- Zr substituting for one Si atom at a depth of 4.4 Å in Co/Si-terminated CoSi(100): rev-vdW-DF2 (remark: this method missed its lab check on pure metals; the clean slab may be magnetic) energy to replace one silicon atom with zirconium using the elemental solids as reservoirs 1.32 eV
- substitutional Ta on the Si site 0.5 Å below the Si/Ti-terminated C54-TiSi2(131) surface, a < b < c setting: r2SCAN+rVV10 on rescaled rev-vdW-DF2 geometries (remark: the same calculation in rev-vdW-DF2 missed its lab check on pure metals) energy to replace one silicon atom with tantalum using the elemental solids as reservoirs 0.50 eV, energy of the impurity at this site relative to the same kind of site 4.6 Å deep (negative means more stable here) -1.08 eV
- single I_Si substitution 4.5 Å below the Si-terminated (10-11) surface of hexagonal MoSi2: r2SCAN+rVV10 on rescaled rev-vdW-DF2 geometries (remark: the same calculation in rev-vdW-DF2 missed its lab check on pure metals) reaction energy for substituting I for Si, consuming HI(g) and yielding ½ H2(g) and Si(s) 4.75 eV
- F_Ni defect at a site 5.2 Å under the (100) surface of ferromagnetically ordered Ni: r2SCAN+rVV10 on rescaled rev-vdW-DF2 geometries (remark: the same calculation in rev-vdW-DF2 missed its lab check on pure metals) formation energy of substitutional F on the Ni site, with μ_F from gas-phase HF − ½ H2 and μ_Ni from ferromagnetic bulk Ni 2.96 eV